Computed values

Within r2SCAN on r2SCAN+rVV10 geometries, the reaction P=O + H2 → P(H)-OH of one molecule with one P=O bond in borophosphosilicate glass (Si28B6P4O75, B:P:Si = 3:2:14) (at one 1.46 Å bond picked for a low transition state, with the attacked P bonded to O at 1.46, O at 1.55, O at 1.57 and O at 1.57 Å, and the double bond's O to 1 P) (remark: barely checked against measurements; the glass is a bond-switching model; probably about 0.2 eV too low, to judge by coupled cluster on molecules; the highest of 2 saddles; a higher saddle may lie on the way) is found to have an energy of the transition state with respect to the separated reactants (free molecule and glass) of 1.58 eV and an activation energy relative to the molecule's lowest-energy state next to the bond of 1.27 eV. One impact of a neutral 50 eV Ar atom on uncovered (-111) face of HfO2 in the monoclinic phase (incidence at 30° to the normal, projectile path 0.55 Å from Hf 1.2 Å under the surface top and 1.68 Å from O 0.6 Å under the surface top, 0 K slab, depths from the highest atom of the host, negative above it) was studied in r2SCAN molecular dynamics (remark: one trajectory, not a mean), where its distance of the incident particle from the nearest target atom 24.9 fs into the simulation equals 1.48 Å, its distance of the incident particle from the nearest target atom 31.4 fs into the simulation equals 1.99 Å, its distance of the incident particle from the nearest target atom 37.6 fs into the simulation equals 2.36 Å, its distance of the incident particle from the nearest target atom 43.7 fs into the simulation equals 2.72 Å, its distance of the incident particle from the nearest target atom 55.8 fs into the simulation equals 3.23 Å and its distance of the incident particle from the nearest target atom 61.8 fs into the simulation equals 3.49 Å. Within HSE06 hybrid DFT, one F atom replacing one O atom in amorphous Ga-Zn oxide (Ga:Zn atomic ratio 1:1) (mean value over the sites) (remark: a learned potential made the glass; not checked against measurements; some of its traps are shallow in r2SCAN, and may ionise in a larger cell) is found to have a transition level ε(+/-) measured down from the CBM of -0.21 eV. an intermediate of the gas-phase reaction Ti(N(CH3)2)4 + Si(NH2)4 → Ti(N(CH3)2)3(NH2) + Si(NH2)3(N(CH3)2) (singlet, with both the old and the new bonds; second reactant: a molecular model of an amino group; surface modeled: silicon nitride) was studied in ωB97X-D3(BJ), where its r_Si–N (bond formed during the reaction) equals 1.99 Å and its Mayer bond order of the Si–N bond formed in the reaction equals 0.71. An ordered monolayer of the phosphonic acid C12H27O3P (R-PO(OH)2 → RPO3* + H2, R = dodecyl) on clean Pt(111) (surface density 4.28 molecules per nm², 2 in each cell) was studied in optB88-vdW on rev-vdW-DF2 geometries (remark: this kind of calculation missed its lab check; such changes were mostly too negative; noisy by about 0.05 eV), where its WF shift vs. uncoated substrate equals -1.50 eV. Within HSE06 on r2SCAN geometries, an O atom (bonded to 3 Ga; 3.67 Å from the defect) at an O vacancy (charge +2; the missing O was bonded to 3 Ga; nearest metals Ga at 1.9 Å, Ga at 1.9 Å, Ga at 2.0 Å, Ga at 3.1 Å and Ga at 3.2 Å) in amorphous Ga2O3 (remark: such values missed their lab check; a learned potential made the glass) is found to have a ¹⁷O QCC (C_Q) of 6.12 MHz. Within LAK on r2SCAN geometries, a Zn atom (bonded to 5 O at 2.04 to 2.35 Å) in a-In-Zn-O (cation ratio In:Zn = 1:5) (quenched structure 6, no defects) (remark: such values missed their lab check; a learned potential made the glass) is found to have a ⁶⁷Zn quadrupolar coupling constant C_Q of 5.7 MHz. Within r2SCAN-D4//ωB97X-D3(BJ), the pre-reactive complex for the silylation reaction InF3 + Si2Cl6 → In(SiCl3)F2 + SiCl3F in the gas phase (spin-zero state) (remark: not checked against measurements) is found to have a ΔH_298 with respect to the isolated reactants of -55.1 kJ/mol. interstitial hydrogen near the interface between HfSiO4 and Si(001) (in amorphous HfSiO4, 0.2 Å from interface 1 (HfSiO4 on the top Si(001) surface), bonded to 1 Si for q = +1 and 1 Si for q = -1) was studied in HSE06 hybrid DFT (remark: one site in one model), where its net spin moment, q = +1 equals 0.00 μB, its distance from the H atom to its nearest bonded neighbor, Si, in the +1 charge state equals 1.474 Å and its IAO partial charge on H (charge state +1) equals -0.14 e. Within HISS, substitutional N on an O site near the amorphous SiO2/amorphous InGaZnO4 interface (6.5 Å from interface 1 in a-InGaZnO4, coordinated by 1 Ga, 1 In and 1 Zn) (remark: one site in one model; a metastable level in HSE06; includes a wider rearrangement of the stack; its depth differs with its charge; the same calculation in HSE06 missed its lab check) is found to have a thermodynamic transition level ε(+1/0) relative to the valence band maximum of amorphous InGaZnO4 of 2.37 eV. Within r2SCAN meta-GGA, polar orthorhombic (Pca21) Hf0.5Zr0.5O2 with Sc on 12.5% of the cation sites and Mo on 6.25% of the cation sites (stress-free, one quasi-random Hf13Zr13Sc4Mo2O64 cell) (remark: not checked against measurements) is found to have a lattice parameter a of 5.276 Å, a b-axis length of 5.037 Å and a cell length c of 5.069 Å. A Sn–F defect pair (Sn_{Ga}–F_{i}) in GaN (charge +1, spin 1/2, about C1 symmetry, nucleus: F with 1 Ga at 1.90 Å, 1 N at 2.16 Å and 1 Sn at 2.23 Å, part of the defect, 2.16 Å from the atom with the most spin) was studied in HSE06 hybrid DFT (remark: in a test radical the isotropic part was over 25% off the all-electron value), where its isotropic ¹⁹F hyperfine coupling constant equals 325 MHz and its ¹⁹F dipolar hyperfine coupling T (A∥ = A_iso + 2T) equals 117 MHz.